{"compound": "MgO", "space_group": "Fm-3m", "system": "vanadium (V, which isn't a vacancy) on Mg's site, charge +2, spin 1/2, about D4h symmetry", "method": "DD-PBE0 on HSE06 geometries", "total net spin on magnesium atoms [electrons]": 0.00, "total net spin on oxygen atoms [electrons]": 0.03, "total net spin on vanadium atoms [electrons]": 0.97}